First-principles data

PBEsol ΔSCF on r2SCAN+rVV10 geometries gives an N atom (in C4H12N2Si; bonded to 2 C and Si) of reacted SiH(NMe2)3 (split into C4H12N2Si (on Ga and O), H (on Ga) and C2H6N (on Ga)) on bare (010) face of beta-Ga2O3 (at a coverage of 0.73/nm²) (remark: its lab check passed, but had no case like this; the surface is metastable, as it has a lower form; other products may be lower) a N 1s core-level binding energy (CLBE, from the surface's pre-adsorption vacuum level, aligned to one measured peak) of 404.72 eV. transition-state theory on HSE06-D3(BJ)//r2SCAN+rVV10 gives the ligand transfer Cl* + HBr → Br* + HCl, which hands Br to a top Hf atom (originally bonded to 4 O and 3 Cl) on chlorinated m-HfO2(-111) with 9.2 Cl/nm² (cell area 1.31 nm²) (remark: r2SCAN+rVV10 missed its lab check on barriers; a lower path may exist; includes the strain of a crowded layer) a log10 of the rate of passing over the activation barrier in s⁻¹ per available site, gas reactant at 1 Torr, 150 °C of -12.4, a log10 of the rate of passing over the activation barrier in s⁻¹ per available site, gas reactant at 1 Torr, 250 °C of -9.6, a log10 of the rate of passing over the activation barrier in s⁻¹ per available site, gas reactant at 1 Torr, 350 °C of -7.7, a log10 k (k in s⁻¹) at 150 °C, starting from the adsorbed state of -6.0, a log10 k (k in s⁻¹) at 250 °C, starting from the adsorbed state of -2.6 and a log10 k (k in s⁻¹) at 350 °C, starting from the adsorbed state of -0.4. r2SCAN meta-GGA predicts that As on N's site at the threading screw (c-type) dislocation in AlN (space group P63mc) (Burgers vector [0001], line along [0001], lowest core structure found, one defect per 10.0 Å of line) (remark: not checked against measurements) has a charge transition level ε(+2/0) at the dislocation core, relative to the bulk VBM of 1.70 eV, a (+2/+1) transition level above the bulk valence band maximum for the defect in bulk material of 0.06 eV and a (+1/0) transition level above the bulk valence band maximum for the defect in bulk material of 0.73 eV. HSE06 hybrid DFT gives a pair made of a tin dopant on a silicon site and an aluminum dopant on a silicon site in low quartz (SiO2) (charge 0, spin 1/2, about C1 symmetry, nucleus: Al with 4 O at 1.69 to 1.82 Å, part of the defect, 1.82 Å from the atom with the most spin) (remark: HSE06, which gave the structure, may spread the hole too far; the isotropic part lacks core polarization) a smallest-magnitude principal component of A(²⁷Al) of -24.5 MHz, an intermediate-magnitude principal component of A(²⁷Al) of -26.8 MHz and a largest-magnitude principal value of the ²⁷Al hyperfine tensor of -27.0 MHz. r2SCAN with semicore states gives a Ga atom (bonded to 4 O at 1.82 to 1.88 Å) (the lower in coupling of 2 such) in amorphous In-Ga-Zn-O (In:Ga:Zn = 2:1:2) (defect-free, melt-quenched sample 5) (remark: such values missed their lab check; a learned potential made the glass) a C_Q(⁷¹Ga) of 17.3 MHz. HSE06 on r2SCAN geometries gives a Ga atom (bonded to 4 O; 3.73 Å from the defect) at interstitial H (charge -1; as H on metal; nearest metals In at 1.8 Å, In at 2.1 Å, Zn at 3.0 Å, In at 3.1 Å and In at 3.4 Å) in amorphous In-Ga-Zn oxide (In:Ga:Zn = 4:1:1) (remark: such values missed their lab check; a learned potential made the glass; usually not the lowest form at this charge) a C_Q(⁷¹Ga) of -8.1 MHz. r2SCAN meta-GGA gives the 12 O atoms (those within 4 Å of the defect) at interstitial H (charge -1; as H on metal; nearest metals Ga at 1.6 Å, Ga at 2.3 Å, Ga at 2.4 Å, Ga at 2.8 Å and Ga at 3.0 Å) in In-Ga-O in the amorphous phase (In:Ga at. ratio 1:5) (remark: not checked against measurements; a learned potential made the glass; usually not the lowest form at this charge; without the cell's charged background, about 0.2 eV higher per unit of positive charge) an average O 1s XPS binding-energy shift (initial-state approximation, referenced to the same atoms without the defect) of -0.12 eV. r2SCAN meta-GGA predicts that a pair made of a hydrogen interstitial defect and a titanium dopant on a hafnium site in HfSiO4 (space group I41/amd, No. 141) (charge 0, C1 symmetry, atom: the defect's H, with 1 O as neighbours) has a highest single-atom vibrational wavenumber with all other atoms frozen of 3302 cm⁻¹, a second-highest vibrational wavenumber from the single-atom partial Hessian (all other atoms frozen) of 1068 cm⁻¹ and an Einstein wavenumber along the softest principal axis (all other atoms fixed) of 715 cm⁻¹. rev-vdW-DF2 gives Cu on the Mo site at the coincidence interface between the (110) face of tetragonal MoSi2 and two graphene layers (1 solute atom/0.71 nm², supercell matching 4:13 surface cells, rotation θ = 13.9°, ε(graphene) = 2.1%, 1.8%) (remark: not checked against measurements; an idealized interface, with no sites tried inside the graphene) a ΔE_seg for the lowest-energy segregation site, bulk MoSi2 substitutional reference (negative = attractive) of -2.68 eV. rev-vdW-DF2 gives AlCl3* on Al/Ir-terminated IrAl(110) with Ir* preadsorbed at 15.6 nm⁻² (A = 1.02 nm²) (remark: an adsorbed state may be short-lived) a nearest-neighbour Al_ads–Ir_surf distance of 2.45 Å, a nearest-neighbour Cl_ads–Ir_surf distance of 2.46 Å and a max. Al-Cl bond length (adsorbate) of 2.30 Å. optB88-vdW//rev-vdW-DF2 gives the reaction Rh(acac)(CO)2(g) + 9/2 chd(g) → Rh(s) + 9/2 C6H6(g) + 4 CO(g) + 2 H2(g) + 3 CH4(g) (acac: acetylacetonate, chd: 1,3-cyclohexadiene) (remark: this method missed its lab check, putting depositions too far uphill) an electronic energy of reaction of 0.16 eV, a free energy of reaction, ΔGr, at 200 °C and a partial pressure of 1 bar for each gas of -5.76 eV, a free energy of reaction, ΔGr, at 300 °C and a partial pressure of 1 bar for each gas of -6.81 eV and a free energy of reaction, ΔGr, at 400 °C and a partial pressure of 1 bar for each gas of -7.86 eV. r2SCAN+rVV10 gives the band of the Hf-N stretch of N bonded to two C and Hf (mixed with the rock of CH3 bonded to C; the highest in wavenumber of 3 such; one mode per cell) at the reacting site after the step O-H* + Hf(NEtMe)4 → O-Hf(NEtMe)3* + HNEtMe on Ge(100)-(2×1), with one OH and one H on each dimer, and every OH on the same side of the row (1.3 nm² cell) (remark: not checked against measurements; the product may have lower forms) an infrared band strength per cell for out-of-plane polarisation of 2.3 km/mol. r2SCAN+rVV10 gives the reaction AsH3(g) + Cl* → AsH2* + HCl(g) (exchange with a surface group; the molecule's H atom bonds to the surface group's Cl atom, and the rest of the molecule stays on the surface) at a surface In atom on InP (110) surface, otherwise clean (H on an adjacent P, 1.47 nm² surface cell) (remark: not checked against measurements; the barrier may be largely the molecule's release from another site; the saddle may be that of another motion) an Ea (relative to the adsorbed state) of 1.24 eV, a transition state energy with respect to the isolated reactants of 0.37 eV, a barrier for the back reaction of the adsorbed products of 0.01 eV and an energetic span δE, max(Ej − Ei) with state j after state i, desorption included of 1.65 eV. RPBE ΔSCF on r2SCAN+rVV10 geometries predicts that a surface Ir atom (bonded to 9 Ir, and to I of the adsorbate; 1.2 Å below the adsorbate-free surface's top heavy atom; one of 3 alike) beside intact adsorbed TiI4 on p(2×2)-O/Ir(111) (0.25 ML, fcc hollow) (at a coverage of 0.98/nm²) (remark: its lab check passed, but had no case like this; at best metastable, as a reacted form is lower; a bond of the surface opens) has an Ir 4f7/2 core-level binding energy (CLBE, Fermi-level reference, aligned to one measured peak) of 60.28 eV and an Ir 4f7/2 binding energy shift relative to the substrate peak of -0.53 eV. HSE06 + one-dimensional multiphonon theory predicts that a pair made of a silicon-on-nitrogen antisite and a magnesium dopant on a silicon site in beta-Si3N4 (at the N site with 3 Si neighbors (average distance 1.73 Å), spin moment 0 μB in the +1 charge state and 1 μB in the 0 charge state) (remark: other routes probably dominate; such values missed their lab check badly, and real capture can be far faster) has an electron capture cross-section σn at room temperature via direct multiphonon emission, defect charge q = +1 before capture of 7.8e-21 cm², an electron capture cross-section σn at 150 K via direct multiphonon emission, defect charge q = +1 before capture of 3.9e-21 cm², an electron capture cross-section σn at 450 K via direct multiphonon emission, defect charge q = +1 before capture of 2.4e-20 cm², an electron capture coefficient Cn at room temperature by direct multiphonon capture, initial charge state +1 of 1.1e-13 cm³/s, a local Arrhenius activation energy of the electron-capture cross-section σn at about 300 K, trap charge +1 before capture of 0.05 eV and a direct nonradiative multiphonon hole capture cross section at room temperature, initial charge state 0 of 1.4e-24 cm². PBEsol on rescaled r2SCAN geometries gives a free-standing (10-10) nanofilm (thickness 1.2 nm) of Al3Ir (space group P63/mmc, No. 194) (10-atomic-layer slab, Al termination on both surfaces, 300 K, current ∥ [0001]) (remark: not checked against measurements; partly reconstructed from the ideal cut) a ballistic conductance per unit width of 2.70 G₀/nm, a specific ballistic conductance Gb/A of 0.174 ×10¹⁵ S/m², a Sharvin conductance per unit area relative to the bulk value of 0.444 and an electrical conductivity normalized to the bulk value for the same constant relaxation time of 0.230. r2SCAN+rVV10 gives one Cu adatom on 0.25 ML I/Pt(111) (remark: this method missed its lab check on metal adatoms; the slab's magnetism may be an artefact; the added element's arrangement is assumed) an energy change on adsorbing an isolated atom on the surface (negative if bound) of -4.037 eV. r2SCAN meta-GGA gives an O atom (bonded to 4 Zn; 3.18 Å from the defect) at an O vacancy with one H 3.2 Å away (charge -1; as H on metal; the missing O was bonded to 4 Zn; the metals nearest to the vacant site are Zn at 1.5 Å, Zn at 1.6 Å, Zn at 2.0 Å, Zn at 2.7 Å and Zn at 3.2 Å) in amorphous In-Zn oxide (In:Zn = 1:3) (remark: such values missed their lab check; a learned potential made the glass; it may ionize in a larger cell; metals trap two of the electrons, and in HSE06 such forms are almost never as stable as charge +1) a ¹⁷O quadrupole coupling constant (C_Q) of -2.49 MHz and a quadrupolar asymmetry parameter ηQ of 0.74. r2SCAN meta-GGA predicts that a pair made of a zinc dopant on a gallium site and a nitrogen dopant on a phosphorus site in cubic GaP (charge -1, C3v symmetry, atom: the defect's N, with 3 Ga and 1 Zn as neighbours) has an on-site force constant along the stiffest axis (all other atoms fixed) of 13.2 eV/Å², an on-site IFC (intermediate axis, other atoms fixed) of 13.2 eV/Å² and an on-site force constant along the softest direction (all other atoms fixed) of 9.24 eV/Å². r2SCAN meta-GGA predicts that vacancy-mediated migration of potassium in TaN (space group P-62m, No. 189) (Ta-site substitutional–vacancy pair, vacancy also on the Ta site) has a QTAIM charge of K in the ground-state configuration of 0.69 e, a magnetic moment of the potassium atom in the minimum-energy configuration of 0 μ_B, a ground-state relaxation volume of 1.1 Å³, a shortest K-N distance in the lowest-energy state of 2.58 Å and a shortest K-Ta distance in the lowest-energy state of 3.08 Å. ωB97M-V/SMD//B3LYP-D4 with no outer waters predicts that the aqueous complex-formation reaction Al(C2H4NO2)2(H2O)2⁺ + C2H4NO2⁻ = Al(C2H4NO2)3⁰ + 2 H2O (ligand, in any protonation state: glycinate) (remark: this method missed its lab check; the method's mean absolute error on like measurements is 9.3 log units) has a log K for binding at 25 °C of 15.3 and a ΔrG⦵(25 °C) of -87.3 kJ/mol. r2SCAN meta-GGA predicts that an In atom (bonded to 5 O; 2.69 Å from the defect) at interstitial H (charge +1; as a hydroxyl; nearest metals Ga at 2.4 Å, In at 2.6 Å, In at 2.7 Å, In at 3.4 Å and In at 3.6 Å) in In-Ga-O in the amorphous phase (In:Ga at. ratio 3:1) (remark: such values missed their lab check, which had only other elements; a learned potential made the glass; the sign means little, as η is near 1) has a ¹¹⁵In C_Q of 169 MHz and a quadrupolar asymmetry parameter ηQ of 1. HSE06 hybrid DFT predicts that gallium substituting for hafnium near the interface of amorphous HfO2 on amorphous InGa3Zn2O8 (at a depth of 5.8 Å in amorphous HfO2 from interface 2, 7-fold coordinated by O) (remark: one site in one model; a metastable level; involves a charge at which the stack's own anions bond to each other; this method missed its lab check; includes rebonding) has a total mass-weighted displacement, +1/0 of 13.7 amu^½ Å. DFT (PBEsol) gives Mg diffusion along the coincidence interface of Cu(111) with N-terminated WC-type TaN(0001) (periodic interface cell with 4:3 surface cells, 30° between the lattices, TaN strain -0.6% × -0.6%) (remark: the same calculation in r2SCAN missed its lab check; an idealized interface) an Arrhenius activation energy for diffusion along [-101], including any point-defect formation term of 0.99 eV, an Arrhenius activation energy for diffusion along [1-21], including any point-defect formation term of 0.99 eV, a change in diffusion activation energy from bulk to boundary (direction of lowest activation energy) of -0.89 eV and an activation energy of the triple product sδD_gb minus that of bulk diffusion (easiest direction) of -1.97 eV.